{"compound": "CoW", "space_group": "P6_3/mmc, No. 194", "method": "PBEsol", "rigidity modulus [GPa]": 137, "modulus of elasticity in tension [GPa]": 360}
{"compound": "CaNi2SrZn2", "space_group": "Pmc2_1, No. 26", "method": "r²SCAN", "rigidity modulus [GPa]": 22, "modulus of elasticity in tension [GPa]": 59}
{"compound": "Ge3Ir2", "space_group": "P6_3/mmc, No. 194", "method": "r²SCAN", "rigidity modulus [GPa]": 58, "modulus of elasticity in tension [GPa]": 156}
{"compound": "GeO4Ti", "space_group": "I4_1md, No. 109", "method": "r2SCAN+rVV10", "rigidity modulus [GPa]": 128, "modulus of elasticity in tension [GPa]": 328}